DFT results

Compound, System, Theory, B-O Wiberg bond order (bond to the leaving group), IAO net charge q(B) of the central atom [e], Partial charge on the leaving oxygen from intrinsic atomic orbital analysis [e], Wiberg bond order of the new B–F bond
first intermediate in the aqueous cleavage of the B-O bond of B(OH)2-OSi(OH)3 (a cluster model of borosilicate glass) by HF, "1 further explicit water, etchant at 1 mol/L, associative path; at this point: adduct", ωB97M-V/SMD//B3LYP-D4, 0.77, 0.94, -0.93, 0.55